Calculated properties

HSE06 run on diamond cubic Si (Fd-3m), In_Si–Fe_i center, lowest-energy configuration for each charge state finished: (+1/0) thermodynamic transition level above the valence band edge = 0.17 eV, dε(+1/0)/dP, referenced to the VBM = -12 meV/GPa, pressure coefficient of EC − ε(+1/0) = -6 meV/GPa
HISS run on zinc-blende GaP (F-43m), Ag on Ga's site, net spin 3 μB at charge +1 and 2 μB at charge 0 (remark: the spin is unsure; this method missed its lab check) finished: (+1/0) thermodynamic transition level above the valence band edge = 0.12 eV, (+1/0) thermodynamic transition level below the conduction band edge = 2.42 eV
r2SCAN with HSE06 band edges run on AlGa7As8 (F-43m), Ta_Al center, ordered alloy (remark: spin-orbit coupling matters here, and is left out; less sure for a partly filled d or f shell) finished: (+1/0) thermodynamic transition level above the valence band edge = 0.60 eV, (+1/0) thermodynamic transition level below the conduction band edge = 0.89 eV
r2SCAN+rVV10 with HSE06 band edges run on zincblende CdTe, Pd_Cd center (remark: spin-orbit coupling matters here, and is left out; less sure for a partly filled d or f shell; a charge may not be stable) finished: (-1/-2) thermodynamic transition level above the valence band edge = 1.51 eV, (-1/-2) thermodynamic transition level below the conduction band edge = 0.07 eV
r2SCAN+rVV10 with HSE06 band edges run on BiSbTe3 (P2/m), B on Te's site, an ordered alloy, on the 2n site with 1 Sb + 2 Bi neighbours at a mean 3.04 Å (remark: an unsure finite-size correction; spin-orbit coupling matters here, and is left out; a charge may not be stable; this method missed its lab check) finished: (-1/-3) thermodynamic transition level above the valence band edge = 0.45 eV, (-1/-3) thermodynamic transition level below the conduction band edge = 0.16 eV
r2SCAN run on wurtzite GaN, P_N–F_i center, net spin moment: 1 μB for charge +2, 0 μB for charge +1, metastable defect configuration for charge +1 (remark: it has rearranged away from the named sites; one charge is never the lowest (negative U); this method missed its lab check) finished: (+2/+1) thermodynamic transition level above the valence band edge = 1.10 eV, (+2/+1) thermodynamic transition level below the conduction band edge = 1.26 eV
G0W0 from r2SCAN + r2SCAN+rVV10 relaxation energies run on Ge4Se3S (P-1), Pd on Ge's site, an ordered alloy, on the 2i site with 1 S + 2 Se neighbours at a mean 2.53 Å (remark: less sure for a partly filled d or f shell; a charge may not be stable; not converged with the cell's size; not checked against measurements) finished: (0/-1) thermodynamic transition level above the valence band edge = 0.62 eV, (-1/-2) thermodynamic transition level above the valence band edge = 0.78 eV
r2SCAN+rVV10 with HSE06 band edges + a hydrogenic model with r2SCAN's band mass run on Bi3SbTe6 (R-3m), Si_i center, ordered alloy (remark: a lower state may be missing; spin-orbit coupling matters here, and is left out; this method missed its lab check) finished: (+2/+1) thermodynamic transition level above the valence band edge = 0.69 eV, (+2/+1) thermodynamic transition level below the conduction band edge = 0.00 eV, (+1/0) thermodynamic transition level above the valence band edge = 0.70 eV, (+1/0) thermodynamic transition level below the conduction band edge = 0.00 eV
HISS run on alpha-Al2O3, Mg_Al center, M_tot = 1 μ_B at q = 0, M_tot = 0 μ_B at q = -1 (remark: this method missed its lab check) finished: (0/-1) thermodynamic transition level above the valence band edge = 1.18 eV, (0/-1) thermodynamic transition level below the conduction band edge = 8.26 eV [observed: Al2O3 (sapphire, R-3c): defect level above the valence band = 0.7 eV (single crystal, for Mg, 220 to 300 K, acceptor, thermal energy to free trapped hole, compensated crystals after UV excitation, thermal recombination kinetics)]
r2SCAN run on quartz-type GeO2, Y_Ge center, M_tot = 2 μ_B at q = +1, M_tot = 1 μ_B at q = 0 (remark: it has rearranged away from the named sites; the same atoms are lower as another defect; the spin is unsure; this method missed its lab check) finished: (+1/0) thermodynamic transition level above the valence band edge = 0.35 eV, (+1/0) thermodynamic transition level below the conduction band edge = 3.87 eV
G0W0 from r2SCAN + r2SCAN+rVV10 relaxation energies run on stibnite Sb2S3 (Pnma), P_i center (remark: a lower state may be missing; not converged with the cell's size; not checked against measurements) finished: (+1/-1) thermodynamic transition level above the valence band edge = 1.08 eV
HSE06 run on ZrHfO4 (P2_1), Pd_Zr center, ordered alloy (remark: less sure for a partly filled d or f shell; the host's gap may be too narrow) finished: (-2/-3) thermodynamic transition level above the valence band edge = 3.80 eV, (-2/-3) thermodynamic transition level below the conduction band edge = 1.93 eV, (-3/-4) thermodynamic transition level above the valence band edge = 4.41 eV, (-3/-4) thermodynamic transition level below the conduction band edge = 1.32 eV
DD-r2SCAN run on 3C-SiC (F-43m), Rh_Si center, M_tot = 0 μ_B at q = +1, M_tot = 1 μ_B at q = 0 finished: (+1/0) thermodynamic transition level above the valence band edge = 1.83 eV, (+1/0) thermodynamic transition level below the conduction band edge = 0.77 eV
r2SCAN run on quartz (SiO2) (P3_221), Ag_Si center, M_tot = 0 μ_B at q = -1, M_tot = 1 μ_B at q = -2 (remark: this method missed its lab check) finished: (-1/-2) thermodynamic transition level above the valence band edge = 3.83 eV, (-1/-2) thermodynamic transition level below the conduction band edge = 2.78 eV
HSE06 run on monoclinic HfO2, Nb_Hf–H_i center, lowest-energy configuration for each charge state (remark: not checked against measurements) finished: (+1/0) thermodynamic transition level above the valence band edge = 3.57 eV, dε(+1/0)/dP, referenced to the VBM = -7 meV/GPa, pressure coefficient of EC − ε(+1/0) = 7 meV/GPa
HSE06 run on NO_Se defect in free-standing single-layer 2H-MoSe2 (remark: the same atoms are lower as another defect; a charge is only barely stable; such values missed their lab check) finished: (+1/0) thermodynamic transition level above the valence band edge = 0.14 eV, (+1/0) thermodynamic transition level below the conduction band edge = 1.84 eV, position of the +1/0 defect transition level relative to E_vac = -5.58 eV
HSE06 run on Al4Sb3As (P-43m), Ag_Al center, ordered alloy (remark: spin-orbit coupling matters here, and is left out; less sure for a partly filled d or f shell) finished: (0/-1) thermodynamic transition level above the valence band edge = 0.41 eV, (0/-1) thermodynamic transition level below the conduction band edge = 1.02 eV, (-1/-2) thermodynamic transition level above the valence band edge = 0.91 eV, (-1/-2) thermodynamic transition level below the conduction band edge = 0.51 eV
r2SCAN run on bixbyite In2O3 (Ia-3), Zn on In's site next to a vacancy of In, on the In site with 6 O neighbours at a mean 2.18 Å and the In site with 6 O neighbours at a mean 2.19 Å, net spin 4 μB at charge +2 and 3 μB at charge +1 (remark: the same atoms are lower as another defect; the spin is unsure; one charge would lose its carrier to a band; the host itself traps this carrier about as well; this method missed its lab check) finished: (+2/+1) thermodynamic transition level above the valence band edge = -0.16 eV, (+2/+1) thermodynamic transition level below the conduction band edge = 1.83 eV
HSE06 + a hydrogenic model with r2SCAN's band mass run on rocksalt PbSe, Si_i center (remark: a lower state may be missing; spin-orbit coupling matters here, and is left out; this method missed its lab check) finished: (+2/+1) thermodynamic transition level above the valence band edge = 0.72 eV, (+2/+1) thermodynamic transition level below the conduction band edge = 0.00 eV, (+1/0) thermodynamic transition level above the valence band edge = 0.72 eV, (+1/0) thermodynamic transition level below the conduction band edge = 0.00 eV
r2SCAN+rVV10 with HSE06 band edges run on Ge4SeS3 (P-1), Mo on Ge's site, an ordered alloy, on the 2i site with 3 S neighbours at a mean 2.44 Å (remark: a charge may not be stable; less sure for a partly filled d or f shell) finished: (0/-1) thermodynamic transition level above the valence band edge = 1.03 eV, (0/-1) thermodynamic transition level below the conduction band edge = 0.59 eV, (-1/-2) thermodynamic transition level above the valence band edge = 1.23 eV, (-1/-2) thermodynamic transition level below the conduction band edge = 0.39 eV
r2SCAN+rVV10 run on F on Se's site in free-standing monolayer GeSe (puckered) (remark: such values missed their lab check) finished: (+1/0) thermodynamic transition level above the valence band edge = 0.54 eV, (+1/0) thermodynamic transition level below the conduction band edge = 1.06 eV, position of the +1/0 defect transition level relative to E_vac = -4.45 eV
DD-RSH-CAM run on Zn3MgSe4 (P-43m), Au_Mg center, ordered alloy (remark: spin-orbit coupling matters here, and is left out; less sure for a partly filled d or f shell; this method missed its lab check) finished: (+1/0) thermodynamic transition level above the valence band edge = 0.63 eV, (+1/0) thermodynamic transition level below the conduction band edge = 2.74 eV, (0/-1) thermodynamic transition level above the valence band edge = 1.17 eV, (0/-1) thermodynamic transition level below the conduction band edge = 2.20 eV
r2SCAN run on wurtzite AlN (P6_3mc), N_i center, M_tot = 0 μ_B at q = +3, M_tot = 1 μ_B at q = +2 (remark: one charge would lose its carrier to a band; this method missed its lab check) finished: (+3/+2) thermodynamic transition level above the valence band edge = -0.48 eV, (+3/+2) thermodynamic transition level below the conduction band edge = 5.39 eV
DD-RSH-CAM run on BN (F-43m), Pt on B's site (remark: spin-orbit coupling matters here, and is left out; less sure for a partly filled d or f shell) finished: (+2/+1) thermodynamic transition level above the valence band edge = 1.04 eV, (+2/+1) thermodynamic transition level below the conduction band edge = 5.50 eV, (+1/0) thermodynamic transition level above the valence band edge = 2.08 eV, (+1/0) thermodynamic transition level below the conduction band edge = 4.46 eV, (0/-1) thermodynamic transition level above the valence band edge = 4.05 eV, (0/-1) thermodynamic transition level below the conduction band edge = 2.49 eV
HSE06 run on rutile SnO2 (P42/mnm), Au on Sn's site, in its lowest form at each charge (remark: the spin is unsure; not checked against measurements) finished: (0/-1) thermodynamic transition level above the valence band edge = 2.57 eV, dε(0/-1)/dP, referenced to the VBM = 37 meV/GPa, pressure coefficient of EC − ε(0/-1) = 19 meV/GPa
DD-RSH-CAM run on Si2CN4 (Aea2), Nb_Si center (remark: less sure for a partly filled d or f shell; a charge may not be stable; the carriers may be the host's own; this method missed its lab check) finished: (-1/-2) thermodynamic transition level above the valence band edge = 6.59 eV, (-1/-2) thermodynamic transition level below the conduction band edge = 0.87 eV, (-2/-3) thermodynamic transition level above the valence band edge = 6.67 eV, (-2/-3) thermodynamic transition level below the conduction band edge = 0.79 eV
r2SCAN+rVV10 with HSE06 band edges + a hydrogenic model with r2SCAN's band mass run on rhombohedral Sb2Te3, Sr_Sb center (remark: an unsure finite-size correction; spin-orbit coupling matters here, and is left out; this method missed its lab check) finished: (0/-1) thermodynamic transition level above the valence band edge = 0.00 eV, (0/-1) thermodynamic transition level below the conduction band edge = 0.43 eV
DD-r2SCAN run on cubic BAs (F-43m), Cu on B's site, net spin 1 μB at charge -1 and 0 μB at charge -2 finished: (-1/-2) thermodynamic transition level above the valence band edge = 1.01 eV, (-1/-2) thermodynamic transition level below the conduction band edge = 0.87 eV
HISS run on diamond-cubic Ge (Fd-3m), Si on Ge's site next to a vacancy of Ge, net spin 1 μB at charge -1 and 2 μB at charge -2 (remark: the spin is unsure; the pair isn't bound at some charges; this method missed its lab check) finished: (-1/-2) thermodynamic transition level above the valence band edge = 0.46 eV, (-1/-2) thermodynamic transition level below the conduction band edge = 0.60 eV
HSE06 run on zircon (ZrSiO4), Ru_i center (remark: a lower state may be missing; less sure for a partly filled d or f shell; the host's gap may be too narrow; this method missed its lab check) finished: (+4/+3) thermodynamic transition level above the valence band edge = 0.48 eV, (+4/+3) thermodynamic transition level below the conduction band edge = 5.98 eV, (+3/+2) thermodynamic transition level above the valence band edge = 1.81 eV, (+3/+2) thermodynamic transition level below the conduction band edge = 4.65 eV, (0/-2) thermodynamic transition level above the valence band edge = 5.07 eV, (0/-2) thermodynamic transition level below the conduction band edge = 1.39 eV
HSE06 run on inverse spinel SnZn2O4 (P4_122), Cu_i center (remark: a lower state may be missing; less sure for a partly filled d or f shell; the host's gap may be too narrow; this method missed its lab check) finished: (+2/+1) thermodynamic transition level above the valence band edge = 1.90 eV, (+2/+1) thermodynamic transition level below the conduction band edge = 1.41 eV
DD-RSH-CAM + a hydrogenic model with r2SCAN's band mass run on Al3GaP4 (P-43m), Si_Ga center, ordered alloy (remark: this method missed its lab check) finished: (+1/0) thermodynamic transition level above the valence band edge = 2.31 eV, (+1/0) thermodynamic transition level below the conduction band edge = 0.15 eV